DFT results

m-HfO₂, Si_Hf-Si_Hf associate, charge +1, spin 1/2, about C1 symmetry, nucleus: Hf with 7 O at 2.03 to 2.27 Å, 3.39 Å from the atom with the most spin | HSE06 hybrid DFT | spin density integrated over the atom's Voronoi cell -0.002 electrons | N_d↑ − N_d↓ in the atom's PAW sphere -0.003 electrons
amorphous Ga-Zn oxide (Ga:Zn = 2:1), O atom (neighbours Ga at 1.82 Å (which has 4 O), Ga at 1.85 Å (4 O), Zn at 2.07 Å (5 O); 2.41 Å from the defect) at an O vacancy with one H 2.2 Å away (charge -1; as H on metal; the missing O was bonded to 2 Ga and 1 Zn; the metals nearest to the vacant site are Ga at 1.2 Å, Zn at 1.9 Å, Ga at 2.4 Å, Ga at 2.7 Å and Zn at 3.1 Å) | LAK ΔSCF on r2SCAN geometries (remark: not checked against measurements; a learned potential made the glass; metals trap two of the electrons; without the cell's charged background, about 0.2 eV higher per unit of positive charge) | O 1s core-level binding energy shift relative to the O average in the defect-free film -0.44 eV
amorphous In-Ga-Zn oxide (In:Ga:Zn = 1:3:2), O atom (bonded to 1 In, 1 Ga and 2 Zn; 3.50 Å from the defect) at an O vacancy holding one H (charge +1; as H on metal; the missing O was bonded to 2 In, 1 Ga and 1 Zn; nearest metals In at 2.0 Å, Zn at 2.1 Å, In at 2.4 Å, Ga at 3.0 Å and Ga at 3.3 Å) | r2SCAN meta-GGA (remark: such values missed their lab check; a learned potential made the glass) | C_Q (e²qQ/h) of ¹⁷O -2.60 MHz | asymmetry parameter of the nuclear quadrupole interaction 0.52
Mo₂C (Pbcn), uniaxial tension along [100] in the ζ-Fe₂N-type cell (a < c < b), remaining stress components fully relaxed | r2SCAN meta-GGA | elastic strain energy per atom under a tensile strain of 1% 1.3 meV per atom | elastic strain energy per atom under a tensile strain of 2.5% 7.4 meV per atom | elastic strain energy per atom under a tensile strain of 5% 27.2 meV per atom | elastic strain energy per atom under a tensile strain of 7.5% 56.1 meV per atom | elastic strain energy per atom under a tensile strain of 10% 91.6 meV per atom | elastic strain energy per atom under a tensile strain of 12.5% 131.6 meV per atom
wurtzite ZnS with Mg on 41.7% of the cation sites, stress-free, one quasi-random Zn28Mg20S48 cell, lowest unconstrained path found for polarization reversal in 48 formula units | r2SCAN meta-GGA (remark: not checked against measurements) | barrier height for polarization switching 64.8 meV per formula unit
silylation channel of the gas-phase Ti(CH₃)Cl₃ + SiH₂Cl₂ reaction leading to Ti(SiHCl₂)Cl₃ + CH₄ | transition-state theory with Eckart tunneling on PW6B95-D3(BJ)//ωB97X-D3(BJ) (remark: not checked against measurements) | log10 of the high-pressure-limit rate constant (cm³ molecule⁻¹ s⁻¹) at 100 °C -29.7 | log10 of the high-pressure-limit rate constant (cm³ molecule⁻¹ s⁻¹) at 200 °C -26.7 | log10 of the high-pressure-limit rate constant (cm³ molecule⁻¹ s⁻¹) at 300 °C -24.7 | log10 of the high-pressure-limit rate constant (cm³ molecule⁻¹ s⁻¹) at 400 °C -23.3
WC (P6̄m2), point defect Arᵢ, another low-energy configuration, substitutional Ar on the C sublattice with the ejected C left off-lattice, Ar with 6 W and 3 C neighbors and 0.43 Å from the closest C site of the perfect crystal | RPBE on rescaled r2SCAN geometries (remark: not checked against measurements; the small cell strains the interstitial, raising its energy) | energy above the r2SCAN ground-state configuration (Ar coordinated by 6 W and 9 C, host C displaced from its lattice position, ZPE not included) -0.09 eV
InAlP₂ (P-4m2) at a substitutional Si doping level of 1.4×10²¹/cm³ (12.5% of Al positions), ordered-alloy model without spin-orbit coupling, periodic arrangement of neutral dopant atoms, undoped bulk r2SCAN cell dimensions | HSE06 on r2SCAN geometries (remark: not checked against measurements) | height of the conduction valley at 0.21 of the Γ-to-Z distance above the conduction band minimum in the pristine host 0.135 eV | Δ(E_valley − E_CBM) on doping for the conduction valley at fraction 0.21 from Γ toward Z -0.054 eV | E_c(R) − E_CBM in the undoped host 0.323 eV | doped-minus-undoped energy of the conduction valley at R relative to the conduction band edge 0.005 eV
GaN(0001) at θ(Cl) = 0.75 ML with respect to top-layer Ga, reaction Ga* + Cl* + iPrOH(g) → Ga(OiPr)* + HCl(g) at a top Ga atom (originally bonded to 3 N and 2 Cl), periodic surface cell, 1.05 nm² in area | r2SCAN+rVV10 (remark: not checked against measurements; the polar slab has an unscreened field) | ligand-uptake reaction energy 0.37 eV
LiF(100) slab, reaction Li* + F* + THF(g) → Li vacancy + LiF(THF)(g) at a top Li atom (originally bonded to 5 F), periodic surface cell, 1.18 nm² in area | r2SCAN+rVV10 (remark: not checked against measurements) | ΔE_overall per atom removed 3.29 eV
the reactant complex of the gas-phase reaction Hf(MeCp)2(CH3)2 + Si(OH)(CH3)(OSiH3)2 → Hf(OSi(CH3)(OSiH3)2)(MeCp)(CH3)2 + MeCpH, singlet; second reactant: a molecular model of a silanol beside a methyl; surface modeled: a low-k organosilicate; MeCpH: 1-methylcyclopentadiene | ωB97M-V//ωB97X-D3(BJ) (remark: not checked against measurements) | relative enthalpy at 298 K (vs. separated reactants) -29.5 kJ/mol
α-quartz SiO₂(0001) covered with geminal silanols at a density of 9.7 nm⁻², band of the symmetric Si-O stretch of OH bonded to Si (2 modes per cell) at the reacting site before the step O-H* + HfCl4 → O-HfCl3* + HCl, computational cell 1.4 nm² in area | r2SCAN+rVV10 | avg. bond length (stretching bonds) 1.632 Å | Cartesian IFC between the bonded atoms in the bond direction 25.4 eV/Å²
amorphous SiOₓ with x = 1.75 (modelled as Si40O70), reaction Si-Si + NH3 → Si-NH2 + H-Si of one molecule with one Si-Si bond, at one 2.37 Å bond picked for a low transition state, with the attacked Si bonded to 3 O and 1 Si, and the leaving Si to 3 O and 1 Si at angles of 107°, 110° and 112° to the bond | r2SCAN+rVV10 (remark: this method missed its lab check on reaction energies; the glass is a bond-switching model) | Δ_rE relative to the infinitely separated molecule and glass, negative if exoergic -0.71 eV
monoclinic ZrO₂ (P2₁/c), C_O-Sc_Zr associate, charge 0, spin 1/2, on the O site with 3 Zr at a mean 2.09 Å, about C1 symmetry, nucleus: Zr with 6 O at 2.04 to 2.34 Å and 1 C at 2.41 Å, 2.41 Å from the atom with the most spin | r2SCAN on HSE06 geometries (remark: this charge is never the stable one) | C_Q(⁹¹Zr) -29.9 MHz | spin density integrated over the atom's Voronoi cell 0.040 electrons
tetragonal (P42/nmc) Hf0.5Zr0.5O2 with La on 6.25% of the cation sites and W on 3.12% of the cation sites, stress-free, one quasi-random Zr15Hf14La2WO64 cell | DFT-LDA (remark: not checked against measurements) | shortest axis of the pseudocubic unit cell 5.060 Å | intermediate pseudocubic lattice parameter 5.063 Å | long-axis lattice parameter of the pseudocubic cell 5.140 Å
bare ZrN(100), ordered monolayer of the carboxylic acid C19H38O2 (R-COOH → RCOO* + ½ H2, R = octadecyl), 4.77 molecules per nm², 1 per cell | rev-vdW-DF2 (remark: this kind of calculation missed its lab check) | monolayer thickness (top atom of the uncoated surface to top atom of the molecules, excluding H) 22.8 Å
interfacial As in the Cu(111)/N-TiN(111) coincidence interface (N-terminated TiN), 0.66 nm² of interface per solute atom, surface cell ratio 4:3, relative rotation 30°, residual TiN strain -2.4% / -2.4% | RPBE (remark: the same calculation in r2SCAN missed its lab check; an idealized interface, with no sites tried inside the TiN) | Rice-Wang change in cleavage work per impurity atom (negative when embrittling), impurity left on the Cu side of the cleaved interface -1.09 eV
hydrolysis of the Si–N bond in the SiCN cluster model Si(CH₃)₂(NH₂)-NHSiH₃ by H2O in aqueous solution, associative reaction in pure water with 3 more waters included explicitly | LC-ωPBE-D3(BJ)/SMD//B3LYP-D4 (remark: this method missed its lab check; rough, as its top isn't a saddle; ωB97M-V's Si-N barriers are far below those from measured etch rates) | maximum Gibbs energy rise from the reactants or any minimum to a later transition state at 25 °C 81.7 kJ/mol | common logarithm of the transition-state theory (TST) rate per bond per second in pure water at 25 °C -1.5
diamond cubic Si (Fd-3m), Ga on Si's site next to In on Si's site, net spin 1 μB at charge -1 and 0 μB at charge -2 | DD-r2SCAN (remark: the pair isn't bound at some charges) | mass-weighted displacement ΔQ between charge states -1 and -2 1.59 amu^½ Å | maximum displacement of any atom between the q = -1 and q = -2 geometries 0.09 Å
Sn-atom interstitial in amorphous SiCN:H film material with hydrogen concentration of 21 at.%, in the 0 charge state, mean over the most stable site of each cell | PBEsol on r2SCAN geometries (remark: not checked against measurements; the glass is a bond-switching model; the guest binds to a flaw of the glass in some cells; the glass settled further in some cells; this method may prefer other sites) | solution energy relative to bulk Sn 1.13 eV | dissolution energy with respect to a free Sn atom -2.44 eV
bixbyite In₂O₃, point defect N_O, charge +2, spin 1/2, about C1 symmetry, nucleus: In with 5 O at 2.11 to 2.23 Å and 1 N at 2.32 Å, 2.32 Å from the atom with the most spin | DD-PBE0 on HSE06 geometries | ¹¹⁵In nuclear quadrupole coupling constant 147 MHz | spin density integrated over the atom's Voronoi cell -0.001 electrons
ZrSiO4 (I41/amd), B on Zr's site, with the pure elements as reservoirs | HSE06 hybrid DFT (remark: a hybrid suits this metal reservoir poorly; not checked against measurements) | formation energy for E_F in the middle of the band gap 8.20 eV | energetically most favorable charge state, Fermi level halfway between VBM and CBM -1 e | energy of formation for net charge +3 with the electron chemical potential at the VBM 7.32 eV | energy of formation for net charge +2 with the electron chemical potential at the VBM 7.92 eV | energy of formation for net charge +1 with the electron chemical potential at the VBM 8.79 eV | energy of formation for net charge -1 with the electron chemical potential at the VBM 11.43 eV
HfZrO₄ (Pc), La_Zr-W_Hf associate, polar orthorhombic phase, Hf and Zr in alternate (001) planes, charge -2, spin 3/2, about C1 symmetry, nucleus: O with 2 Zr at 2.01 to 2.14 Å and 1 W at 2.06 Å, 2.06 Å from the atom with the most spin | r2SCAN on HSE06 geometries | spin density integrated over the atom's Voronoi cell 0.112 electrons
InGaZnO₄ (space group R3m) doped with 3.1×10²¹ cm⁻³ B on 25% of the Zn sites, Ga and Zn on separate crystal planes, periodically arranged neutral dopants, cell fixed to the undoped r2SCAN one, site point group m, spin-orbit interaction omitted | r2SCAN meta-GGA (remark: not checked against measurements; the host is distorted throughout the cell; another form is close in energy, and other methods may prefer it) | Fermi level referenced to the CBM in the charged, jellium-compensated undoped cell with as many conduction electrons 1.997 eV